Calculated properties

| formula | space group | case | method | result | lab value |
|---|---|---|---|---|---|
| TeO$_{2}$ (tellurium dioxide) | Fdd2 | - | r2SCAN meta-GGA | static dielectric constant ε$_{0}$ 17 | TeO2 (P41212): static permittivity = 23.4 (single crystal, 298 K) |
| BaSiSe$_{3}$ | C2/m | - | HSE06 hybrid DFT | atomic volume 29 Å^3/atom | - |
| AlBN$_{2}$ | R3m | under 3 GPa | DFT (PBEsol) | atomic volume 8 Å^3/atom | - |
| Sc2AsTe | P63/mmc | -2% biaxial strain in the (0001) plane | PET-OMat-S (machine-learned potential) | min. optical phonon freq. at Γ (imag. as negative) 78.72 1/cm | - |